According to r2SCAN + SOC, holes in the valence band of SrCaZnSb₂ [#36] (remark: The undoped crystal's own electrons and holes change the coefficient by 10 μV/K or more up to 10¹⁹ per cm³ at 600 K and up to 10¹⁹ at 900 K, and the second set's often at heavier doping and lower temperature too. Those values, of which some even have their sign reversed, hang on the gap, and on giving electrons and holes the same relaxation time. r2SCAN usually makes a gap too narrow. HSE06 gives these bands a gap of 0.42 eV) has a max. power factor/τ (T = 300 K) of 2.9 ×10¹⁰ W/(m K² s), a max. power factor/τ (T = 600 K) of 9.6 ×10¹⁰ W/(m K² s) and a max. power factor/τ (T = 900 K) of 17 ×10¹⁰ W/(m K² s). According to r2SCAN+rVV10 and r2SCAN, GaPSe3S [P1] (remark: signs depend on the cell's orientation) has an e31 coefficient of -0.05 C/m2, an e32 coefficient of 0.09 C/m2, an e33 coefficient of 0.04 C/m2, an e34 coefficient of -0.02 C/m2, an e35 coefficient of -0.04 C/m2 and an e36 coefficient of 0.10 C/m2. At the r2SCAN + SOC level, chalcopyrite In₀.₅Ga₀.₅Sb (remark: The undoped crystal's own electrons and holes change the coefficient by 10 μV/K or more up to 10¹⁸ per cm³ at 300 K, up to 10¹⁹ at 600 K and up to 10¹⁹ at 900 K, and the second set's often at heavier doping and lower temperature too. Those values, of which some even have their sign reversed, hang on the gap, and on giving electrons and holes the same relaxation time. r2SCAN usually makes a gap too narrow. HSE06 gives these bands a gap of 0.39 eV) shows an intrinsic Seebeck coefficient along the a axis at 300 K of -108 uV/K, an intrinsic Seebeck coefficient along the a axis at 600 K of -91 uV/K, an intrinsic Seebeck coefficient along the a axis at 900 K of -130 uV/K, an intrinsic Scc(300 K) of -108 uV/K, an intrinsic Scc(600 K) of -87 uV/K and an intrinsic Scc(900 K) of -109 uV/K. At the r²SCAN level, La₂ZnPdO₆ [#14] (temperature: 600 K) shows an upper cut-off frequency enclosing 50% of the integrated spectral thermal conductivity κ(ω) for 100 nm grains of 63 1/cm and an upper cut-off frequency enclosing 90% of the integrated spectral thermal conductivity κ(ω) for 100 nm grains of 226 1/cm. At the HSE06 + SOC level, electron transport in Cs₆OCl₄ [#167] shows a Seebeck coefficient S at T = 300 K and doping concentration 1e+18 cm⁻³ of -379 uV/K, a Seebeck coefficient S at T = 300 K and doping concentration 1e+19 cm⁻³ of -191 uV/K and a Seebeck coefficient S at T = 300 K and doping concentration 1e+20 cm⁻³ of -56 uV/K. Experiment gives YB12 (Fm-3m) a superconducting temperature of 4.7 K. According to r²SCAN, YB12 [Fm-3m] has an electron-phonon interaction constant λel-ph of 0.28, a proportion of the total e-ph coupling strength λ carried by the three lowest-lying branches of 24 %, a SC transition temperature (Tc) of 0.00 K, a Tc^aniso of 0.00 K, a renormalized Sommerfeld coefficient γ0(1 + λep) of 2.9 mJ/(K² mol of formula units) and a N(EF) for both spins of 0.07 per eV per atom. According to r2SCAN+rVV10, Sr₂ZnP₂ [#36] (temperature: 300 K) has a κL of 1.3 W/m·K, a lattice thermal conductivity without isotope scattering of 1.4 W/m·K, a phonon thermal conductivity for a grain size of 100 nm of 1.1 W/m·K, a thermal diffusivity α (lattice only) of 0.86 mm²/s, a CV per unit volume of 1.56 MJ/(m³ K) and a heat-capacity-weighted mean anharmonic linewidth relative to frequency (%) of 3.6. According to r2SCAN+rVV10, Ba₃LaYS₆ [#167] has a gravimetric heat capacity at constant volume (298 K) of 0.311 J/g·K. At the r²SCAN level, AuTaS2 [P-6m2] shows an Au root mean square displacement (1D RMSD) at 298 K of 0.117 Å, a Ta root mean square displacement (1D RMSD) at 298 K of 0.058 Å and a S root mean square displacement (1D RMSD) at 298 K of 0.068 Å. According to r2SCAN+rVV10, Li₂B₂O₄(OH)₄ [#14] has an enthalpy of formation of -1.62 eV/atom. At the r2SCAN+rVV10 level, TlNbOBr₄ [#5] shows a highest lattice vibrational frequency of 915 1/cm, a maximum ωLO(Γ) of 785 1/cm, a mean phonon frequency of 158 1/cm, a ΘD from the first moment of the phonon DOS of 303 K, a maximum phonon gap of 380 1/cm and a zero-point vibrational energy of 29.4 meV per atom. According to r²SCAN, Ba3MnN3 [P63/m] has a percent expansion of the a axis for 1% volume expansion of 0.49 and a percentage change in lattice constant c for a volume change of 1% of 0.01.